Formula; Space group; Method; Result
rhombohedral Ag1 Nb3 S8 V1; R3m, rhombohedral; r2SCAN + SOC; "magnetic anisotropy constant K -0.48 MJ/m³; anisotropy energy E_ani -0.36 meV per magnetic atom"
tetragonal Fe1 Ni9 Pt2; P4/mmm, tetragonal; r2SCAN + SOC; "magnetic anisotropy constant K -0.50 MJ/m³; anisotropy energy E_ani -0.043 meV per magnetic atom"
rhombohedral C2 Cr1 Cs1 O6; R-3, rhombohedral; r2SCAN + SOC; "magnetic anisotropy constant K 0.0033 MJ/m³; anisotropy energy E_ani 0.0029 meV per magnetic atom"
monoclinic Co8 Fe2 Ni1; C2/m, monoclinic; r2SCAN + SOC; "magnetic anisotropy constant K 0.066 MJ/m³; anisotropy energy E_ani 0.0045 meV per magnetic atom; magnetic anisotropy field HK 0.082 T; magnetic hardness parameter 0.14; theoretical (BH)_max 126 kJ/m³"
V3AsTe3; P63/m; r2SCAN + SOC; "magnetic anisotropy constant K -0.29 MJ/m³; anisotropy energy E_ani -0.10 meV per magnetic atom"
Sr2HfTcO6; Fm-3m; r2SCAN + SOC; "magnetic anisotropy constant K 0.14 MJ/m³; anisotropy energy E_ani 0.12 meV per magnetic atom"
monoclinic Co1 Cr1 Li2 O4; P2/m, monoclinic; r2SCAN + SOC; "magnetic anisotropy constant K 0.056 MJ/m³; anisotropy energy E_ani 0.023 meV per magnetic atom"
tetragonal Co1 Ga2 Mn1 Rh4; P4/mmm, tetragonal; r2SCAN + SOC; "magnetic anisotropy constant K 0.15 MJ/m³; anisotropy energy E_ani 0.050 meV per magnetic atom; magnetic anisotropy field HK 0.44 T; magnetic hardness parameter 0.51; theoretical (BH)_max 146 kJ/m³"
Y3MnCo8; R3m; r2SCAN + SOC; "magnetic anisotropy constant K 0.30 MJ/m³; anisotropy energy E_ani 0.037 meV per magnetic atom; magnetic anisotropy field HK 0.78 T; magnetic hardness parameter 0.64; theoretical (BH)_max 181 kJ/m³"
Ir2MnAl; P4/mmm; r2SCAN + SOC; "magnetic anisotropy constant K 2.42 MJ/m³; anisotropy energy E_ani 0.83 meV per magnetic atom"
tetragonal Ag1 Mn3 Ni12; P4/mmm, tetragonal; r2SCAN + SOC; "magnetic anisotropy constant K -0.056 MJ/m³; anisotropy energy E_ani -0.0043 meV per magnetic atom"
orthorhombic Cr5 Mn1 V6; Immm, orthorhombic; r2SCAN + SOC; "magnetic anisotropy constant K 0.0099 MJ/m³; anisotropy energy E_ani 0.0008 meV per magnetic atom"
tetragonal Mn1 Sn1 Te4 Tl2; I-42m, tetragonal; r2SCAN + SOC; "magnetic anisotropy constant K 0.096 MJ/m³; anisotropy energy E_ani 0.15 meV per magnetic atom"
hexagonal As1 Cr1 Ti1; P-62m, hexagonal; r2SCAN + SOC; "magnetic anisotropy constant K 0.22 MJ/m³; anisotropy energy E_ani 0.062 meV per magnetic atom; magnetic anisotropy field HK 1.0 T; magnetic hardness parameter 0.97; theoretical (BH)_max 59 kJ/m³"
CoNi2Cu; R-3m; r2SCAN + SOC; "magnetic anisotropy constant K 0.61 MJ/m³; anisotropy energy E_ani 0.055 meV per magnetic atom; magnetic anisotropy field HK 1.8 T; magnetic hardness parameter 1.01; theoretical (BH)_max 149 kJ/m³"
tetragonal As2 Ni6 Sr1; P4/mmm, tetragonal; r2SCAN + SOC; "magnetic anisotropy constant K -0.36 MJ/m³; anisotropy energy E_ani -0.30 meV per magnetic atom"
orthorhombic Co5 Ni1; Cmmm, orthorhombic; r2SCAN + SOC; "magnetic anisotropy constant K 0.27 MJ/m³; anisotropy energy E_ani 0.018 meV per magnetic atom; magnetic anisotropy field HK 0.37 T; magnetic hardness parameter 0.32; theoretical (BH)_max 423 kJ/m³"
trigonal Cs2 Gd1 La1 O4; P-3m1, trigonal; r2SCAN + SOC; "magnetic anisotropy constant K 0.033 MJ/m³; anisotropy energy E_ani 0.033 meV per magnetic atom"
tetragonal Cu1 Fe4 Rh5; P4/mmm, tetragonal; r2SCAN + SOC; "magnetic anisotropy constant K -0.60 MJ/m³; anisotropy energy E_ani -0.13 meV per magnetic atom"
NbNi5Pt2; Pbam; r2SCAN + SOC; "magnetic anisotropy constant K 0.061 MJ/m³; anisotropy energy E_ani 0.013 meV per magnetic atom"
orthorhombic O3 Rb3 Ru1; Cmcm, orthorhombic; r2SCAN + SOC; "magnetic anisotropy constant K 0.0050 MJ/m³; anisotropy energy E_ani 0.0049 meV per magnetic atom"
orthorhombic Mn1 Ru2; Cmcm, orthorhombic; r2SCAN + SOC; "magnetic anisotropy constant K 0.49 MJ/m³; anisotropy energy E_ani 0.12 meV per magnetic atom"
Mn2MoGe; I4/mmm; r2SCAN + SOC; "magnetic anisotropy constant K -0.22 MJ/m³; anisotropy energy E_ani -0.039 meV per magnetic atom"
Fe8Sn; I4/mmm; r2SCAN + SOC; "magnetic anisotropy constant K -0.63 MJ/m³; anisotropy energy E_ani -0.057 meV per magnetic atom"
Sc3ZrCo8; R3m; r2SCAN + SOC; "magnetic anisotropy constant K -0.0093 MJ/m³; anisotropy energy E_ani -0.0012 meV per magnetic atom"
orthorhombic Co1 Hf1 Zn2; Pmmn, orthorhombic; r2SCAN + SOC; "magnetic anisotropy constant K 0.67 MJ/m³; anisotropy energy E_ani 0.24 meV per magnetic atom"
hexagonal Au2 Mn1 Zr6; P-62m, hexagonal; r2SCAN + SOC; "magnetic anisotropy constant K -0.16 MJ/m³; anisotropy energy E_ani -0.18 meV per magnetic atom"
RbV(SO4)2; R-3; r2SCAN + SOC; "magnetic anisotropy constant K -0.11 MJ/m³; anisotropy energy E_ani -0.11 meV per magnetic atom"
tetragonal Ga1 Ni9 Sn2; P4/mmm, tetragonal; r2SCAN + SOC; "magnetic anisotropy constant K 0.096 MJ/m³; anisotropy energy E_ani 0.017 meV per magnetic atom"
CrMnFeAl; R3m; r2SCAN + SOC; "magnetic anisotropy constant K 0.26 MJ/m³; anisotropy energy E_ani 0.028 meV per magnetic atom"
tetragonal Co2 Hf1 P2; I4/mmm, tetragonal; r2SCAN + SOC; "magnetic anisotropy constant K 0.67 MJ/m³; anisotropy energy E_ani 0.13 meV per magnetic atom"
tetragonal Cr1 Cu1 Ni6; P4/mmm, tetragonal; r2SCAN + SOC; "magnetic anisotropy constant K -0.040 MJ/m³; anisotropy energy E_ani -0.011 meV per magnetic atom"